DFT results

1. (11$\bar{2}$0) trigonal In$_{2}$BAs$_{3}$ surface in P3m1, #156, 4.1 Å thick: PBE+D3(BJ) IP 5.28 eV
2. ZrGeTe4 in Cmc21, (110) surface, 11.5 Å film: DFT-PBE IP 4.72 eV
3. (010) monoclinic GeSiO$_{4}$ surface in Pc, #7, 14.1 Å thick: DFT-PBEsol IP 7.97 eV
4. Mo5Se7Te3 in Cm, sheet, 1 layer: HSE06@PBE (remark: doubtful) IP 5.45 eV
5. CaO, (001) film, about 14 Å thick: DFT-HSE06 IP 5.05 eV
6. (10$\bar{1}$0) 4H-SiC surface, 10.7 Å thick hydrogen-passivated film: WC IP 4.97 eV
7. 2H-WSSe, free-standing 2D crystal, 1L: r2SCAN+D3(BJ) (remark: doubtful) IP 5.27 eV
8. CdHgTe2 in P3m1, (11-20) surface, 9.2 Å film: DFT-PBEsol IP 5.22 eV
9. (010) orthorhombic SnSi$_{5}$ surface in Imm2, #44, 11.9 Å thick hydrogen-passivated film: DFT-PBEsol IP 4.28 eV
10. SnSi2CGe2 in Cm, (010) surface, 3.7 Å film: DFT (LDA) IP 4.94 eV
11. (110) thortveitite-type Y$_{2}$Si$_{2}$O$_{7}$ surface, 5.4 Å thick: r2SCAN+rVV10 IP 6.34 eV
12. GaSe, free-standing 2D crystal: DFT-PBEsol IP 5.87 eV
13. (110) antifluorite Na$_{2}$Se surface, 19.3 Å thick: DFT-r2SCAN IP 4.80 eV
14. GeSb2SeTe3 in R3m, sheet, 1 layer: rev-vdW-DF2 (remark: doubtful) IP 4.65 eV
15. MgPb3O4 in I4mm, sheet, 1 layer: HSE06@PBE (remark: doubtful) IP 5.25 eV
16. (001) cotunnite-type BaCl$_{2}$ surface, 9.4 Å thick: DFT-PBEsol IP 6.85 eV